Computed values

O vacancy in the vicinity of the a-InGaZn₄O₇/a-HfO₂ interface (5.4 Å from interface 1 on the amorphous HfO₂ side) was studied in HISS (remark: one site in one model; shallow levels aren't counted; the defect moves or rebonds away from this site; a lower structure may be missing), where its stable charge state q for any E_F in the a-InGaZn₄O₇ gap equals 2 e. O vacancy with added H near the amorphous Al₂O₃/amorphous InGaZn₄O₇ interface (0.7 Å from interface 1 on the amorphous Al₂O₃ side) was studied in r2SCAN (remark: one site in one model; shallow levels aren't counted; the passivant doesn't stay bonded at the defect; includes a wider rearrangement of the stack; its depth differs with its charge), where its stable charge state q for any E_F in the a-InGaZn₄O₇ gap equals 3 e.